| Formula | Case | Theory | Remark | Result |
|---|---|---|---|---|
| (101) surface of α-cristobalite SiO2 with a single-silanol density of 4.9 nm⁻² | N atom (in Cl2H2NSi; bonded to 2 H and Si; accepting an H bond from O, donating an H bond to O) of the adsorbed product of the step O-SiCl3* + NH3 → O-SiCl2(NH2)* + HCl (earlier: SiCl4 binds at O-H and loses Cl as HCl), coverage 0.61 per nm² | PBEsol ΔSCF on r²SCAN+rVV10 geometries | its lab check passed, but had no case like this; the product may have lower forms | N 1s BE (vs. E_vac of the adsorbate-free surface, one-point calibration to experiment) 405.03 eV |
| β-Si3N4(0001) with 6.0 NH2 and 6.0 NH per nm² | N atom (in C12H30HfN3; bonded to 2 C and Hf; accepting an H bond from N; one of 3 alike) of the adsorbed product of the step N-H* + Hf(NEt2)4 → N-Hf(NEt2)3* + HNEt2, coverage 0.67 per nm² | PBEsol ΔSCF on r²SCAN+rVV10 geometries | its lab check passed, but had no case like this; the product may have lower forms | N 1s BE (vs. E_vac of the adsorbate-free surface, one-point calibration to experiment) 401.41 eV; N 1s BE shift from the substrate signal 0.86 eV |